Computed values

As15Ge35Sn15Te35 glass
functional: r²SCAN+rVV10
remark: a learned potential made the glass; this method failed its lab check; its conductivities tend to be low
κ_AF at 600 K: 0.181 W/(m K)

Ta2O5-Bi2O3-TiO2 glass (29.3 mol% Bi2O3 and 27.6 mol% TiO2, balance Ta2O5)
functional: r²SCAN+rVV10
remark: a learned potential made the glass; this method failed its lab check; its conductivities tend to be low
κ_AF at 600 K: 0.771 W/(m K)

Al0.5Bi0.5O1.5 glass
functional: r²SCAN+rVV10
remark: a learned potential made the glass; this method failed its lab check; its conductivities tend to be low
κ_AF at 600 K: 0.699 W/(m K)

ZnO-In2O3-HfO2-Ga2O3 glass (18.6 mol% HfO2, 16.1 mol% In2O3 and 8.1 mol% Ga2O3, balance ZnO)
functional: r²SCAN+rVV10
remark: a learned potential made the glass; this method failed its lab check; its conductivities tend to be low
κ_AF at 100 K: 0.449 W/(m K)
κ_AF at 150 K: 0.589 W/(m K)
κ_AF at 200 K: 0.686 W/(m K)
κ_AF at 250 K: 0.753 W/(m K)
κ_AF at 400 K: 0.855 W/(m K)
κ_AF at 500 K: 0.885 W/(m K)

B2O3-SiO2 glass (46.2 mol% SiO2, balance B2O3)
functional: r²SCAN+rVV10
remark: a learned potential made the glass; this method failed its lab check; its conductivities tend to be low
κ_AF at 100 K: 0.318 W/(m K)
κ_AF at 150 K: 0.429 W/(m K)
κ_AF at 200 K: 0.516 W/(m K)
κ_AF at 250 K: 0.586 W/(m K)
κ_AF at 400 K: 0.735 W/(m K)
κ_AF at 500 K: 0.801 W/(m K)

Al2O3-SiO2-SrO glass (41.8 mol% Al2O3 and 11.3 mol% SrO, balance SiO2)
functional: r²SCAN+rVV10
remark: a learned potential made the glass; this method failed its lab check; its conductivities tend to be low
κ_AF at 100 K: 0.467 W/(m K)
κ_AF at 150 K: 0.691 W/(m K)
κ_AF at 200 K: 0.857 W/(m K)
κ_AF at 250 K: 0.977 W/(m K)
κ_AF at 400 K: 1.18 W/(m K)
κ_AF at 500 K: 1.25 W/(m K)

Al2O3-BaO-HfO2 glass (26 mol% BaO and 21.4 mol% HfO2, balance Al2O3)
functional: r²SCAN+rVV10
remark: a learned potential made the glass; this method failed its lab check; its conductivities tend to be low
κ_AF at 600 K: 0.947 W/(m K)

Ta2O5-Y2O3-ZrO2 glass (31.5 mol% Y2O3 and 14.8 mol% ZrO2, balance Ta2O5)
functional: r²SCAN+rVV10
remark: a learned potential made the glass; this method failed its lab check; its conductivities tend to be low
κ_AF at 600 K: 0.902 W/(m K)

As0.3Te0.2Se0.5 glass
functional: r²SCAN+rVV10
remark: a learned potential made the glass; this method failed its lab check; its conductivities tend to be low
κ_AF at 600 K: 0.146 W/(m K)

Sn0.76Mg0.19Ga0.05O1.785 glass
functional: r²SCAN+rVV10
remark: a learned potential made the glass; this method failed its lab check; its conductivities tend to be low
κ_AF at 100 K: 0.438 W/(m K)
κ_AF at 150 K: 0.594 W/(m K)
κ_AF at 200 K: 0.704 W/(m K)
κ_AF at 250 K: 0.781 W/(m K)
κ_AF at 400 K: 0.902 W/(m K)
κ_AF at 500 K: 0.939 W/(m K)

In2O3-SnO2-ZnO-GeO2 glass (34.2 mol% In2O3, 16.1 mol% ZnO and 10.7 mol% GeO2, balance SnO2)
functional: r²SCAN+rVV10
remark: a learned potential made the glass; this method failed its lab check; its conductivities tend to be low
κ_AF at 100 K: 0.432 W/(m K)
κ_AF at 150 K: 0.567 W/(m K)
κ_AF at 200 K: 0.659 W/(m K)
κ_AF at 250 K: 0.722 W/(m K)
κ_AF at 400 K: 0.819 W/(m K)
κ_AF at 500 K: 0.848 W/(m K)

Al2O3-SiO2-HfO2-ZrO2 glass (23.7 mol% SiO2, 14.8 mol% HfO2 and 13.3 mol% ZrO2, balance Al2O3)
functional: r²SCAN+rVV10
remark: a learned potential made the glass; this method failed its lab check; its conductivities tend to be low
κ_AF at 100 K: 0.434 W/(m K)
κ_AF at 150 K: 0.672 W/(m K)
κ_AF at 200 K: 0.855 W/(m K)
κ_AF at 250 K: 0.991 W/(m K)
κ_AF at 400 K: 1.22 W/(m K)
κ_AF at 500 K: 1.30 W/(m K)